{"compound": "tetragonal BaIn6Sn2", "space_group": "P4/mmm", "method": "GGA-PBEsol", "calculated band gap [eV]": 0.00}